First-principles data

When a-Fe61Y21Si18 is calculated with DFT-r2SCAN (remark: a learned potential made the glass), the harmonic heat capacity (500 K) is 0.420 J/(g K) and the harmonic heat capacity (600 K) is 0.424 J/(g K).
We ran r2SCAN+rVV10 on non-crystalline 55GeO2–45SiO2 (mol%) (remark: a learned potential made the glass; the cells have voids) and found that its harmonic heat capacity (100 K) is 0.236 J/(g K), its harmonic heat capacity (150 K) is 0.348 J/(g K), its harmonic heat capacity (200 K) is 0.439 J/(g K), its harmonic heat capacity (250 K) is 0.514 J/(g K), its harmonic heat capacity (300 K) is 0.575 J/(g K) and its harmonic heat capacity (400 K) is 0.665 J/(g K).